First-principles data

| formula | space group | theory | Fermi-level density of states [per eV per atom] |
|---|---|---|---|
| VSe2 | C2/m | r2SCAN+rVV10 | 0.44 |
| InTi3N | Pm-3m | r2SCAN | 0.43 |
| BiPt2BaAs | P2_1/m | r2SCAN | 0.67 |
| α-PdBi2 | C2/m | r2SCAN | 0.36 |
| Ba3AgPdO6 | R-3c | r2SCAN | 0.38 |
| L21 GaZrNi2 | - | r2SCAN | 0.80 |
| CuPtRuHf | Pmmm | r2SCAN | 0.76 |
| Zn4MgBa2Ge3 | P-4m2 | r2SCAN | 0.28 |
| ZnIr2Ca2Ge3 | Cm | r2SCAN | 0.42 |
| In3Ir2Ca | Cmcm | r2SCAN | 0.53 |
| RhPt3Al2 | Pmc21 | r2SCAN | 0.41 |
| Ga2Pd4Y3 | C2/m | r2SCAN | 0.65 |
| La4BiNSe2 | Cmcm | r2SCAN+rVV10 | 0.56 |
| IrPdBi2O8 | P2/m | r2SCAN | 0.25 |
| Cu4TeSeS2 | I-4 | r2SCAN | 0.71 |
| LaNiPd | Immm | r2SCAN | 0.68 |